Calculated properties

methyl-functionalized amorphous SiO2 (model of SiOCH) with 2.8 Si-CH3/nm² and 1.4 OH/nm², reaction O-H* + Ru(acac)3 → O-Ru(acac)2* + Hacac (Ru(acac)3 = tris(acetylacetonato)ruthenium) at a full inhibitor layer of acetic acid (bound by AcOH + OH* → C2H3O2* + H2O; 0.7 per nm²), supercell area 1.45 nm², p_gas = 10 Pa
functional: transition-state theory on rev-vdW-DF2//r2SCAN+rVV10
remark: not checked against measurements; crowded by its periodic images; one patch of a glass that a learned potential made; the slab may have a lower form; with estimated vibrations
lg(r_net / s⁻¹) per site, competing pathways excluded, T = 150 °C: -22.4
lg(r_net / s⁻¹) per site, competing pathways excluded, T = 250 °C: -19.1
lg(r_net / s⁻¹) per site, competing pathways excluded, T = 350 °C: -16.8